Calculated properties

At the r²SCAN level, cubic Ti3Ga2O (titanium gallium oxide) (space group P4132, No. 213) shows an oxygen 2p occupation number per atom of 4.9 and a centre of gravity of the occupied O 2p states with respect to the Fermi energy of -7.09 eV.

At the r2SCAN+rVV10 level, monoclinic NaGaTeSe (space group Cc, No. 9) shows a gallium 4s occupation number per atom of 1.1, a centroid of the occupied Ga 4s PDOS (E_VBM = 0) of -6.83 eV, a gallium 4p occupation number per atom of 1.8, a tellurium 5s occupation number per atom of 1.7, a centroid of the occupied Te 5s PDOS (E_VBM = 0) of -10.36 eV and a tellurium 5p occupation number per atom of 4.6.

At the r²SCAN level, tetragonal intermetallic Pd2Pt5Cu (space group I4/mmm, No. 139) shows a distance between the nearest platinum and copper atoms of 2.72 Å, a Pt–Pt nearest-neighbor distance of 2.72 Å and a Pd–Pd nearest-neighbor distance of 2.74 Å.

According to r²SCAN, orthorhombic TlRhPaS3 (thallium rhodium protactinium sulfide) (space group Cmcm, No. 63) has a bandwidth of hyperbolic dispersion of 0.19 eV and an average interband dielectric loss factor ε″ over the 800–2500 nm band of 7.0.

At the r2SCAN+rVV10 level, monoclinic Hg(AsF6)F (space group P21/c, No. 14) shows a heat of formation of -2.11 eV per atom.

According to r²SCAN, orthorhombic LaYAuSi3 (lanthanum yttrium gold silicide) (space group Fmmm, No. 69) has a volume of 21.2 Å³/atom.

According to r²SCAN, cubic intermetallic MgZrCu2 (space group Fm-3m, No. 225) (remark: metallic, and in good metals electrons carry most of the heat) has a K/μ of 2.05, a longitudinal sound velocity of 5.36 km/s, a transverse elastic wave velocity v_t of 2.91 km/s, an average acoustic velocity of 3.25 km/s, a Θ_D of 384 K and a minimum lattice thermal conductivity κ_min of 0.98 W/m-K.

At the r²SCAN level, monoclinic Na2InGaO4 (sodium indium gallium oxide) (space group P2/m, No. 10) shows an absolute value of the nuclear quadrupole coupling constant of gallium of 11.6 MHz and a frequency of the uppermost Ga NQR line of 6.08 MHz.

At the r2SCAN+rVV10 level, tetragonal C9H8N4 (space group P42/n, No. 86) shows an electron DOS mass m_de of 3.2 m_e, a 300 K effective density of conduction-band states N_C of 1.4e+20 cm⁻³, an energy separation to the next conduction band of 0.00 eV, a valence-band hole effective mass of 11 m_e, a density of states effective mass of holes of 18 m_e and an effective density of states in the valence band at 300 K of 1.9e+21 cm⁻³.

According to r²SCAN, orthorhombic Ca2RhIr4B4 (calcium rhodium iridium boride) (space group Fmmm, No. 69) has a bare plasma frequency ω_pl of 3.36 eV, a v_F,rms of 3.89 ×10⁵ m/s, an electrical resistivity times electron MFP of 19.5 ×10⁻¹⁶ Ω m², a min. plasma freq. of 3.03 eV, a largest principal plasma frequency of 3.68 eV and a ρλ product along the best axis of 17.2 ×10⁻¹⁶ Ω m².

According to r²SCAN, tetragonal intermetallic V2Co9Zn (space group P4/mmm, No. 123) has a density of states at the Fermi level of 0.79 per eV per atom.

According to r²SCAN, cubic intermetallic CrFeCoAl (space group F-43m, No. 216) has an aluminum 3p occupation number per atom of 2.6 and a centre of gravity of the occupied Al 3p states with respect to the Fermi energy of -3.69 eV.

According to r2SCAN+rVV10, tetragonal Sn5SbTe4 (space group I4/mmm, No. 139) has a position of the reflectivity dip of 510 nm and a reflectance at the dip of 71 %.

According to r²SCAN, hexagonal intermetallic TaCuAu (space group P-6m2, No. 187) has an absolute value of the nuclear quadrupole coupling constant of copper of 21.7 MHz and a frequency of the uppermost Cu NQR line of 10.8 MHz.

At the r2SCAN+U level, Li2CeCoF8 (space group Cmmm) shows a b-axis hole effective mass of 46 m_e and a hole effective mass along a of 48 m_e.

According to r²SCAN, tetragonal intermetallic Zr4Ni (space group I4/mmm, No. 139) has a volume of 20.4 Å³/atom.